DFT results

r2SCAN+rVV10 gives Ba2Cd3Bi4 [Cmce] a volume of 31.5 Å³ per atom.
the learned potential PET-MAD, at its own relaxed structure and not DFT's predicts that AgSe2O5 [C2/c] has a volume in a learned potential, at its own relaxed structure of 15.68 Å³ per atom, a formation energy in a learned potential, at its own relaxed structures of -0.607 eV per atom and an energy above rivals in a learned potential, at its own relaxed structures of 23 meV per atom.
r2SCAN+U predicts that Li2NiGeO4 [Pmn2_1] has a volume of 10.6 Å³ per atom.
r2SCAN meta-GGA predicts that mullite-type Bi2Fe2Al2O9 has a magnetic moment of 0.00 μB per atom.
r2SCAN+rVV10 predicts that Hg2MnBr6 [P-31m] has a volume of 28.5 Å³ per atom.
GGA-PBE predicts that SrPtSn [Pnma] has a density of 8.92 g/cm³, an energy above competing phases of -99 meV/atom, a cohesive energy of 4.29 eV/atom and a states at Fermi level of 0.42 per eV per atom.
r2SCAN meta-GGA predicts that MnPtCl6 [Fm-3m] has a largest atomic moment of 4.21 μB, a magnetisation of 0.00 T and a lead of parallel spins over the best other order of -49 meV per magnetic atom.
r2SCAN meta-GGA gives MgTiVO4 [P4_122] a formation energy of -2.99 eV per atom.
GGA-PBE gives Na2Pt [P6/mmm] a magnetic moment of 0.00 μB per atom.
r2SCAN meta-GGA predicts that MnFeCoGe2 [Pmma] has a volume of 13.9 Å³ per atom.
r2SCAN+rVV10 predicts that CZSiS (Cu2ZnSiS4) [Pmn2_1] has a density of 4.09 g/cm³, an energy above competing phases of -16 meV/atom and a cohesive energy of 4.06 eV/atom. Measurements on Cu2ZnSiS4 (Pmn21) find a density of 3.94 g/cm³ (orthorhombic).
HSE06 hybrid DFT predicts that BiIrF6 [R-3] has a theoretical band gap of 3.50 eV.